First-principles data

HSE predicts that Er₂K₃SbTe₆ (C2/m) (remark: 4f levels left out) has a calculated smallest direct gap of 2.61 eV, a calculated Eg^SOC of 2.32 eV and a calculated direct gap Eg,dir with spin-orbit coupling included of 2.39 eV.

HSE gives Rh₄Cu₃YO₁₂ (Im3̄) a calculated smallest direct gap of 1.22 eV, a calculated Eg^SOC of 1.14 eV and a calculated direct gap Eg,dir with spin-orbit coupling included of 1.14 eV.

r²SCAN predicts that AuY (Cmcm) has a Drude plasma energy ħΩ_p of 3.79 eV, a √⟨v_F²⟩ of 4.36 ×10⁵ m/s, a product of electrical resistivity ρ and carrier mean free path λ of 15.9 ×10⁻¹⁶ Ω m², a ħω_p,min of 3.45 eV, a max. plasma freq. of 4.12 eV and a figure of merit ρλ along the optimal transport axis of 13.9 ×10⁻¹⁶ Ω m².

r²SCAN gives La2MnPt3Si4 (P-4m2) a N(EF) of 0.38 per eV per atom.

r2SCAN+rVV10 gives CaYAuTe3 (P21/m) a Bader volume averaged over Ca sites of 15.0 Å^3, a Bader volume averaged over Y sites of 15.9 Å^3, a Bader volume averaged over Au sites of 24.2 Å^3 and a Bader volume averaged over Te sites of 40.2 Å^3.

r2SCAN+U predicts that Ti₁₁MgO₂₀ (Pm) has a calculated band gap Eg of 0.57 eV.

r²SCAN gives Zn₂CoY₈ (C2/m) a second-order elastic constant C44 of 35.4 GPa, a second-order elastic constant C55 of 10.4 GPa, a second-order elastic constant C66 of 37.5 GPa, a second-order elastic constant C15 of 0.0 GPa, a second-order elastic constant C25 of 2.9 GPa and a second-order elastic constant C35 of -5.5 GPa.

r2SCAN+U predicts that HfMn₂F₈ (C2/m) has a Hf NQCC (absolute value) of 1261 MHz and a max. NQR freq. (Hf) of 267 MHz.